First-principles data

Formula; Symmetry; Theory; Remark; Highest-frequency Γ mode without LO–TO splitting [cm⁻¹]
SnSi5Ge6; Pmm2; GFN1-xTB (tight binding); without LO-TO splitting; 346
GaHgSeTe; P4/mmm, no. 123; PET-OMAD-S (machine-learned potential); without LO-TO splitting; 160